Task: estimate the HSE06 on r2SCAN geometries result for an O atom (of a hydroxyl; neighbours Zn at 2.01 Å (which has 4 O), Zn at 2.03 Å (4 O), In at 2.19 Å (6 O); H at 1.004 Å; 1.0 Å from the defect) at interstitial H (charge +1; as a hydroxyl; nearest metals Zn at 2.4 Å, Zn at 2.4 Å, In at 2.6 Å, Zn at 2.7 Å and In at 2.9 Å) in a-InGaZnO₄ (cooling rate 3 K/ps) (remark: such values missed their lab check; a learned potential made the glass).
Answer: quadrupole coupling C_Q of ¹⁷O -4.15 MHz and field-gradient asymmetry η 0.55

Task: estimate the PBE0-D3(BJ)/SMD//B3LYP-D4 result for Si–N bond cleavage by aqueous OH⁻ in the silicon nitride cluster model Si(NH₂)F₂-NHSiH₃ (3 extra explicit H2O, [etchant] = 1 M, associative pathway) (remark: this method missed its lab check; the change with temperature is unreliable; ωB97M-V's Si-N barriers are far below those from measured etch rates).
Answer: log10 of the Eyring rate per bond in s⁻¹ (80 °C, 1 mol/L of etchant) 4.5

Task: estimate the B2GP-PLYP-D3(BJ)//ωB97X-D3(BJ) result for the gas-phase dissociative electron attachment e⁻ + SiCl(NMe2)3 → SiCl(NMe2)2 + NMe2⁻ (remark: not checked against measurements).
Answer: thermochemical threshold energy at 0 K 3.73 eV

Task: estimate the r2SCAN + Boltzmann transport with a constant mean free path result for alpha-ThSi2-type lanthanum digermanide (cell and coordinates from the r²SCAN meta-GGA) (remark: not checked against measurements).
Answer: transverse orbital magnetoresistance Δρ/ρ (averaged over three axes, with field times mean free path at 100 T nm) 3.4 %, transverse orbital magnetoresistance Δρ/ρ (averaged over three axes, with field times mean free path at 1000 T nm) 84 %, longitudinal orbital magnetoresistance Δρ/ρ (averaged over three axes, with field times mean free path at 100 T nm) 1.9 % and longitudinal orbital magnetoresistance Δρ/ρ (averaged over three axes, with field times mean free path at 1000 T nm) 30 %

Task: estimate the r2SCAN result for ScRhGe (Pnma) (at the r2SCAN equilibrium geometry, lattice constants ordered b < a < c).
Answer: ballistic conductance per area (across the (111) plane) 0.300 ×10¹⁵ S/m²

Task: estimate the LDA result for a bilayer of α-In2Se3-type In2S3 (fourfold side up) on α-In2Se3-type In2S3 (fourfold side down) in AbBcA CaBbC stacking (stacking written from the bottom layer up, anion sites capitalized) (remark: not checked against measurements).
Answer: calculated band gap 0.91 eV

Q: What does r2SCAN + T-matrix and Boltzmann transport give for Fe on In's site in zinc-blende InAs (F-43m) (neutral, 5 unpaired electrons, 1e20 defects/cm³, 300 K, relaxation-time approximation) (remark: this method missed its lab check; leaves out scattering by the defect's spin or reorientation; the host's gap nearly or wholly closes in this functional)?
A: The phonon frequency (below which 50% of the heat is carried) is 1.0 THz and the phonon mean free path (below which 50% of the heat is carried) is 380 nm.

Q: What does r2SCAN+rVV10//rev-vdW-DF2 give for PH₃ on Si-terminated Mo₃Si(110) (remark: the same calculation in rev-vdW-DF2 missed its lab check)?
A: The adsorption energy (negative if bound) is -1.42 eV.

Task: estimate the PBEsol result for the band of the umbrella of CH3 bonded to N (2 modes per cell) at the reacting site after the step O-H* + SiMe2(NMe2)2 → O-SiMe2(NMe2)* + HNMe2 on hydroxylated (1̄11) face of monoclinic-phase HfO₂ with singly coordinated OH at 2.3 nm⁻² and bridging OH at 2.3 nm⁻² (supercell cross-section 1.3 nm²) (remark: not checked against measurements; the product may have lower forms).
Answer: infrared intensity (per cell, field normal to the surface) 0.8 km/mol

Task: estimate the optB86b-vdW on r2SCAN geometries result for a Mn_Ta center in tantalum disilicide (P6₂22) (chemical potentials bounded by the elemental phases or spontaneous vacancy formation, competing compounds not considered) (remark: not checked against measurements).
Answer: solution energy (Ta-rich, Mn from bulk Mn) 1.29 eV and solution energy (Si-rich, Mn from bulk Mn) -0.07 eV

Task: estimate the ωB97X-D3(BJ) result for the reactant complex of the gas-phase reaction Al(CH3CH(CH3)O)(CH3)2 + Si(OH)(OSiH3)3 → Al(CH3)2(OH) + Si(OSiH3)3(OCH(CH3)2) (singlet; second reactant: a molecular model of a lone silanol; surface modeled: silica).
Answer: entropy at 298 K and 1 bar relative to the separated reactants -247.1 J/(mol K) and total Hirshfeld charge on the first reactant's atoms -0.17 e

Task: estimate the HSE06 result for Sn on Si's site next to interstitial H in diamond cubic Si (Fd-3m) (charge 0, spin 1/2, about C3v symmetry, nucleus: Si with 4 Si at 2.34 to 2.37 Å and 1 H at 2.49 Å, 5.85 Å from the atom with the most spin, mean of 3 alike) (remark: this charge is never the stable one; sensitive to the k-mesh; the isotropic part lacks core polarization).
Answer: isotropic ²⁹Si hyperfine coupling a -1.01 MHz and axial ²⁹Si hyperfine coupling b (A∥ = a + 2b) -2.97 MHz

Task: estimate the ωB97M-V//r2SCAN+rVV10 result for the reaction O-H* + MoO2Cl2 → O-MoO2Cl* + HCl at a full inhibitor layer of butanethiol (bound by BuSH + OH* → C4H9S* + H2O; 3.0 per nm²), less one molecule per cell, on hydroxylated monoclinic ZrO2(-111), with 4.5 bridging OH per nm² (1.33 nm² cell) (remark: not checked against measurements; the separated products may be too high).
Answer: reaction energy (from the separated reactants to the separated products) -0.37 eV

Task: estimate the rev-vdW-DF2 result for TaHCp2(NH) adsorbed on N-terminated ε-TaN(10-11).
Answer: net Bader charge on the adsorbate -1.50 e, work function change on adsorption (one adsorbate per 1.96 nm²) -0.61 eV and highest harmonic wavenumber of the adsorbate 3264 cm-1

Q: What does CCSD(T)//ωB97X-D3(BJ) give for the vapor-phase elimination of atomic F from NbFCl₂ to give NbCl₂ (remark: not checked against measurements)?
A: The bond dissociation energy at 0 K is 5.81 eV.

Q: What does r2SCAN give for Si on one Al site paired with F displaced from the center of a second, vacant Al site in aluminium (Fm3̄m) (cell with 108 lattice sites, actual separation 4.48 Å, nominal site separation 4.88 Å, 1 bridging host atom, F 3-fold coordinated to Al)?
A: The change in the relaxation volume on pairing is 0.2 Å³, the largest displacement of a host atom is 0.21 Å, the Bader charge of Si is -1.71 e, the shortest Si-Al distance is 2.72 Å, the displacement of Si off the lattice site is 0.10 Å and the Bader charge of F is -1.05 e.

Task: estimate the r2SCAN on r2SCAN+rVV10 geometries result for a Cl atom (bonded to Mo; Cl-Mo 2.24 Å) of intact adsorbed MoOCl4 on surface of dried amorphous SiO₂, with exposed Si atoms under strain and 1.4 free OH per square nanometre (adsorption density 0.69 nm⁻²) (remark: one small patch, and a learned potential made the glass; the surface is metastable, as it has a lower form; at best metastable, as a reacted form is lower).
Answer: Bader charge of Cl (ground state) -0.37 e

Task: estimate the B2GP-PLYP-D3(BJ)//ωB97X-D3(BJ) result for the gas-phase dissociative ionization e⁻ + SiF(OMe)2 → Si(OMe)2⁺ + F + 2 e⁻ (remark: not checked against measurements).
Answer: thermochemical threshold energy at 0 K 12.96 eV

Q: What does r2SCAN give for Cu on Si's site at the Si core of the basal 90° Shockley partial in SiC (P63mc) (4H polytype, Burgers vector 1/3⟨1-100⟩, line along ⟨11-20⟩, glide plane (0001), core structure: glide set, with the double-period reconstruction, one defect per 12.3 Å of line)?
A: The distance from Cu to its nearest atom (at the core, charge 0) is 1.9 Å, the Löwdin charge of Cu (at the core, charge 0) is 0.98 e, the Hirshfeld moment of Cu (at the core, charge 0) is 0.28 μB, the distance of its best site from the core's centre (charge 0) is 0.6 Å and the excess Voronoi volume of its best site in the clean core (charge 0) is 11.0 %.

Q: What does RPBE//r2SCAN+rVV10 give for ZrCl4 adsorbed on clean (100) surface of TiN (simulation cell cross-section 1.16 nm²) (remark: not checked against measurements)?
A: The molecular adsorption energy (negative if bound) is -1.54 eV.

Q: What does B3LYP-D4/C-PCM give for the first transition state of the Si-N bond-breaking wet-etch reaction between aqueous H₃PO₄ and Si(OH)₃-NH₂ (SiN_x cluster model) (2 further explicit waters, etchant at 1 mol/L, associative path; at this point: Si-O forms)?
A: The Si-N distance (bond to the leaving group) is 1.843 Å, the magnitude of the imaginary frequency is 55 cm-1, the Si-O distance (forming bond) is 2.728 Å and the angle between the forming bond and the bond to the leaving group is 171 degrees.

Q: What does harmonic transition-state theory on RPBE//rev-vdW-DF2 give for cyclo[C(CH)CCCCHCH]* + * → cyclo[C(C)CCCCHCH]* + H* over Ru(101̄5)?
A: The log10 of the forward rate constant in s⁻¹ (200 °C) is 8.4, the log10 of the forward rate constant in s⁻¹ (300 °C) is 9.4, the log10 of the forward rate constant in s⁻¹ (400 °C) is 10.0 and the log10 of the backward rate constant in s⁻¹ (300 °C, per site at unit coverages) is 9.2.

Q: What does scalar-relativistic r2SCAN give for the isolated neutral Sn–Hf diatomic system (for the lowest state found, signed by the polarity of the hafnium end)?
A: The dipole moment (1.5 Å apart) is 3.12 D, the dipole moment (1.6 Å apart) is 2.31 D, the dipole moment (1.8 Å apart) is 1.50 D, the dipole moment (2 Å apart) is 1.72 D, the dipole moment (2.2 Å apart) is 2.39 D and the dipole moment (2.4 Å apart) is 2.85 D.

Task: estimate the LAK + Boltzmann transport result for Pnma Rh2Si(010) with a flat, clean surface (slab cell with in-plane area A = 80 Å^2) (remark: the same calculation in r2SCAN missed its lab check on pure metals).
Answer: diffuseness 1 - p of electron scattering (share of drift momentum lost, 0 if specular) 0.460, added resistivity times thickness per surface of a thick film (averaged over current directions) 11.02 μΩ cm nm, added resistivity times thickness per surface of a thick film (current along [100]) 15.84 μΩ cm nm, added resistivity times thickness per surface of a thick film (current along [001]) 6.18 μΩ cm nm, diffuseness 1 - p of electron scattering (share of drift momentum lost, 0 if specular) (before relaxation) 0.499 and added resistivity times thickness per surface of a thick film (if it were fully diffuse) 23.96 μΩ cm nm